PBEsol predicts that MnP-type VS ([001], [100] shear strain component = +0.75%) has an average nearest-neighbour interatomic distance of 2.304 Å, a shortest S nearest-neighbour distance of 2.297 Å and a maximum first-shell bond length around sulfur of 2.478 Å. r2SCAN predicts that monoclinic Ga2 Ge1 N4 Zn1 (space group Pm) (at the lattice parameters of ZnAl2GeN4) has an average nearest-neighbour interatomic distance of 1.867 Å and a ⟨d⟩ from the Ga site to its 4 NNs of 1.921 Å. r2SCAN predicts that tetragonal Bi2 Cd1 Si1 (space group I-42d) (ε = +2% along [100], all other strain components zero) has an average nearest-neighbour interatomic distance of 2.768 Å, a shortest Cd nearest-neighbour distance of 2.923 Å and a maximum first-shell bond length around cadmium of 2.925 Å. r2SCAN gives tetragonal LaOsSi3 (lanthanum osmium silicide) (space group I4mm) (at the lattice parameters of LaFeSi3) an average nearest-neighbour interatomic distance of 2.479 Å and a ⟨d⟩ from the Os site to its 5 NNs of 2.340 Å. r2SCAN gives rhombohedral Cd1 In1 Sb1 Se1 (space group R3m) (at the lattice parameters of CdInAsSe) an average nearest-neighbour interatomic distance of 2.618 Å and a ⟨d⟩ from the Sb site to its 4 NNs of 2.689 Å. r2SCAN gives tetragonal Cs1 K1 Li4 Rb2 Te4 (space group I4mm) ((001) plane strained biaxially by +1.5%, remaining dimensions unchanged) an average nearest-neighbour interatomic distance of 3.159 Å, a shortest Cs nearest-neighbour distance of 3.763 Å and a maximum first-shell bond length around cesium of 3.821 Å. PBEsol predicts that orthorhombic Ge2 Mo1 Si2 V3 (space group Pmm2) (at the lattice parameters of Ti3MoSi2Ge2) has an average nearest-neighbour interatomic distance of 2.621 Å and a ⟨d⟩ from the V site to its 12 NNs of 2.781 Å. r2SCAN predicts that hexagonal Zr2HfN (zirconium hafnium nitride) (space group P63/mmc) (at the lattice parameters of Zr2TiN) has an average nearest-neighbour interatomic distance of 2.466 Å and a ⟨d⟩ from the Hf site to its 12 NNs of 3.155 Å.